[RPBE] Al7Ag2Ca3 [R-3m]: adsorption energy of NH2 by RPBE = -0.88 eV